{"formula": "dissociation of adsorbed N₂H₄ into 2 adsorbed NH₂ on Ru(0001) with 2.9 preadsorbed CH₂CHCH₂ per nm²", "case": "surface cell area 1.02 nm²", "xc": "rev-vdW-DF2", "remark": "this method missed its lab check on clean surfaces' barriers; any barrier to entering the layer is left out", "transition-state level on the energy profile, with the gas-phase reactant as zero [eV]": -0.82}
{"formula": "the reaction Ru(tmm)(CO)3* → Ru(CO)3* + tmm* on Al/Ru-terminated RuAl(110)", "case": "tmm: trimethylenemethane", "xc": "rev-vdW-DF2", "remark": "this method missed its lab check; DFT didn't follow the whole path", "transition-state level on the energy profile, with the gas-phase reactant as zero [eV]": -2.87}
{"formula": "the reaction Rh(acac)(cod)* → Rh(cod)* + acac* on Rh(111) precovered with 7.6 O per nm²", "case": "1.57 nm² cell, acac: acetylacetonate, cod: 1,5-cyclooctadiene", "xc": "r2SCAN+rVV10//rev-vdW-DF2", "remark": "the same calculation in rev-vdW-DF2 missed its lab check on clean surfaces' barriers; the layer has a lower arrangement that the search missed; the layer rearranges into a higher form than its reference, and a lower one may exist; the search may have missed a lower arrangement of the layer; the slab's lower magnetic state isn't used", "transition-state level on the energy profile, with the gas-phase reactant as zero [eV]": -1.25}
{"formula": "reaction Ir(MeCp)(cod)* → Ir(MeCp)* + cod* on Ir(211) precovered with 7.7 CO per nm²", "case": "1.82 nm² cell, cod: 1,5-cyclooctadiene", "xc": "RPBE//rev-vdW-DF2", "remark": "a lower path may have been missed; DFT didn't follow the whole path", "transition-state level on the energy profile, with the gas-phase reactant as zero [eV]": 5.10}
{"formula": "reaction Cu(hfac)(vtms)* → Cu(vtms)* + hfac* on Al-terminated θ-CuAl2(001) precovered with 13.7 H per nm²", "case": "1.83 nm² cell, hfac: hexafluoroacetylacetonate, vtms: vinyltrimethylsilane, SiC5H12", "xc": "r2SCAN+rVV10//rev-vdW-DF2", "remark": "the same calculation in rev-vdW-DF2 missed its lab check on clean surfaces' barriers; the surface itself rearranges; the layer rearranges into a higher form than its reference, and a lower one may exist; may include a further rebuilding of the surface", "transition-state level on the energy profile, with the gas-phase reactant as zero [eV]": -2.62}
{"formula": "CH₃CH(CH₃)OH* → CH₃C(CH₃)OH* + H* on Mo(110) precovered with 4.5 N(CH₃)₂/nm²", "case": "surface cell area 1.12 nm²", "xc": "RPBE//rev-vdW-DF2", "remark": "the layer rearranges into a higher form than its reference, and a lower one may exist", "transition-state level on the energy profile, with the gas-phase reactant as zero [eV]": 3.31}
{"formula": "reaction Al(dmap)I2* → Al(dmap)I* + I* on Al/Ni-terminated NiAl(110)", "case": "dmap: 1-dimethylamino-2-propoxide", "xc": "rev-vdW-DF2", "remark": "this method missed its lab check; the barrier may be too low, as DFT didn't follow the whole path", "transition-state level on the energy profile, with the gas-phase reactant as zero [eV]": -1.70}
{"formula": "the reaction RhCl(CO)2* → Rh(CO)2* + Cl* on Si-terminated MnP-type RhSi(011) (axes b < a < c) precovered with 12.6 H per nm²", "case": "1.58 nm² cell", "xc": "rev-vdW-DF2", "remark": "this method missed its lab check on clean surfaces' barriers; the layer rearranges into a higher form than its reference, and a lower one may exist", "transition-state level on the energy profile, with the gas-phase reactant as zero [eV]": -2.04, "transition-state destabilization relative to the clean surface, both energies referenced to the gas (positive = less stable) [eV]": 1.31}
{"formula": "reaction Co(iPr-amd)2* → Co(CH3CH(CH3)NC(CH2)NCH(CH3)CH3)(iPr-amd)* + H* on Si-terminated CoSi2(111) precovered with 16.1 Si per nm²", "case": "1.49 nm² cell, iPr-amd: N,N'-diisopropylacetamidinate", "xc": "RPBE//rev-vdW-DF2", "remark": "may be bound too weakly, as this method favours another spin", "transition-state level on the energy profile, with the gas-phase reactant as zero [eV]": 1.80}
{"formula": "surface reaction SiH₂I₂* → SiH₂I* + I* on silicon-terminated NbSi₂(101̄2) precovered with 7.8 CH₃/nm²", "case": "surface cell area 1.53 nm²", "xc": "rev-vdW-DF2", "remark": "this method missed its lab check on clean surfaces' barriers; the saddle has no imaginary mode on a rigid slab; the surface itself rearranges; the layer rearranges into a higher form than its reference, and a lower one may exist; may include a further rebuilding of the surface; any barrier to entering the layer is left out; an earlier saddle may be higher", "transition-state level on the energy profile, with the gas-phase reactant as zero [eV]": 0.46}
{"formula": "reaction Co(iPr-dad)2* → Co(CH3CH(CH3)NCHCNCH(CH3)CH3)(iPr-dad)* + H* on Co/Si-terminated CoSi(100) precovered with 5.1 Cl per nm²", "case": "1.56 nm² cell, iPr-dad: 1,4-diisopropyl-1,4-diazabutadiene", "xc": "r2SCAN+rVV10//rev-vdW-DF2", "remark": "the same calculation in rev-vdW-DF2 missed its lab check on clean surfaces' barriers; the barrier may be far too high, as the path may not begin at the reactant's lowest pose; the energy of spin polarization is rev-vdW-DF2's; any barrier to entering the layer is left out; the slab's lower magnetic state isn't used", "transition-state level on the energy profile, with the gas-phase reactant as zero [eV]": -0.98}
{"formula": "dissociation of adsorbed Si₃H₈ into adsorbed SiH₃SiH₂SiH₂ and H on F-covered, Si-terminated tetragonal MoSi₂(112) (14.5 F nm⁻²)", "case": "surface cell area 1.24 nm²", "xc": "optB88-vdW//rev-vdW-DF2", "remark": "the same calculation in rev-vdW-DF2 missed its lab check on clean surfaces' barriers; the layer has a lower arrangement that the search missed; the barrier may be far too high, as the path may not begin at the reactant's lowest pose; the surface itself rearranges; counts from the reactant's rearranged layer; the top may be too high, as its layer is in a higher form than the reactant's; may include a further rebuilding of the surface", "transition-state level on the energy profile, with the gas-phase reactant as zero [eV]": 0.96, "transition-state destabilization relative to the clean surface, both energies referenced to the gas (positive = less stable) [eV]": 1.21}
{"formula": "the reaction W(CH3)6* → W(CH2)(CH3)5* + H* on Si-terminated tetragonal WSi2(112) precovered with 14.5 Si per nm²", "case": "1.24 nm² cell", "xc": "RPBE//rev-vdW-DF2", "remark": "the search may have missed a lower arrangement of the layer; a lower path, on which other bonds change too, may exist; the barrier may be too low, as DFT didn't follow the whole path", "transition-state level on the energy profile, with the gas-phase reactant as zero [eV]": 2.32}
{"formula": "the reaction SiH3N(C(CH3)(NCH3))(CH3)* → Me-amd* + SiH3* on Ni(111)", "case": "Me-amd: N,N'-dimethylacetamidinate", "xc": "rev-vdW-DF2", "remark": "this method missed its lab check; it probably has a faster way to split; only an estimate, as no saddle converged; a reactant or product has no intact minimum", "transition-state level on the energy profile, with the gas-phase reactant as zero [eV]": -0.29}